At the PBE0-D3(BJ)//ωB97X-D3(BJ) level, the gas-phase addition MoO2I2 + N2H4 → MoO(NH2NH)(OH)I2 (remark: not checked against measurements) shows a ΔH_rxn at 298 K of -54.6 kJ mol⁻¹.
According to r2SCAN, a Zn atom (bonded to 4 O; 3.60 Å from the defect) at an O vacancy holding two H (charge 0; as two H on metals; the missing O was bonded to 1 Ga and 2 Zn; nearest metals Zn at 1.5 Å, Zn at 2.7 Å, Zn at 2.8 Å, Zn at 3.5 Å and Ga at 3.5 Å) in InGaZnO4 in the amorphous phase (remark: such values missed their lab check; a learned potential made the glass; the structure isn't a minimum in HSE06; includes a lasting rearrangement of the glass) has a nuclear quadrupole coupling constant C_Q of ⁶⁷Zn of 40.4 MHz and a quadrupolar asymmetry of 0.31.